Compound	Symmetry	Case	Functional	Theoretical energy gap [eV]
HfCu$_{3}$Se$_{3}$S	R3m	-	GGA-PBEsol	0.00
In7P6Sb	R3m	+3% shear strain between [1-100] and [11-20]	PBE0+SOC	0.38
MgCd2HgS4	I-42m	-1% biaxial strain in the (001) plane	r²SCAN	1.63
Mg$_{2}$AgInSe$_{4}$	I-42m	P = 3 GPa	AM05	1.33